Computed values

monoclinic SnGeS2Se2 (P2/m), two-dimensional crystal, thickness 1 layer by PBE+D3(BJ) → cleaving energy 0.37 J m⁻²
VTaSe4 (P-6m2) by PBE+D3(BJ) → unit cell dimension a 3.367 Å, lattice parameter c 12.46 Å
rhombohedral LaAgF4 (R-3m) by PBEsol+D3(BJ) (remark: doubtful) → hole eff. mass (directional harmonic avg.) 3.323 m_e
rutile CrO2 (P42/mnm) by DFT-PBEsol → unit cell dimension a 4.397 Å, lattice parameter c 2.890 Å, density ρ 4.994 g cm⁻³, avg. NN distance r_NN 1.886 Å, minimum atomic pair distance r_min 1.886 Å [experiment: a = 4.41, c = 2.91 Å (tetragonal), density 4.9 g/cm³]
triclinic AuH4CoO4 (P-1), two-dimensional crystal, thickness 1 layer by r²SCAN+rVV10 (remark: doubtful: the cells may differ in a second way, such as a distortion that only some of them made, so their differences needn't come from the stated change) → ΔH_f -0.86 eV/atom
cubic ZrPtSi (F-43m), (110)-oriented surface, film 4.3 angstroms in thickness by DFT-PBE → workfunction 3.77 eV
monoclinic WMo3S4Se4 (Cm), neutral V_Se (site 4 of 4), 24-atom cell, chemical potentials of the pure elements by PBE+D3(BJ) → defect formation enthalpy ΔH_f 3.09 eV
trigonal InGaSe2 (P-3m1), two-dimensional crystal, 3L by DFT (LDA) → calculated direct band gap 0.785 eV